Simulation summary

Task: estimate the r²SCAN ΔSCF on r²SCAN+rVV10 geometries result for an N atom (in a molecule with no bond to the surface; bonded to 2 C and Hf; one of 4 alike) of intact adsorbed Hf(NEtMe)4 on (101)-oriented α-cristobalite SiO2 with a single-silanol surface concentration of 4.9 × 10¹⁴ cm⁻² (adsorbed at a surface density of 0.61 × 10¹⁴ per cm²) (remark: its lab check passed, but had no case like this; at best metastable, as a reacted form is lower).
Answer: BE(N 1s) relative to E_vac of the surface prior to adsorption (single-line experimental calibration) 402.96 eV

Task: estimate the PBEsol ΔSCF on r²SCAN+rVV10 geometries result for a surface N atom (bonded to 2 H and Si; accepting an H bond from N; level with the surface's top heavy atom; one of 9 alike) of β-Si3N4(0001) surface with 6.0 NH2 and 6.0 NH groups per nm² (remark: its lab check passed, but had no case like this).
Answer: vacuum-referenced N 1s core-level binding energy calibrated against one experimental peak 402.17 eV and XPS chemical shift of N 1s from the substrate component 1.61 eV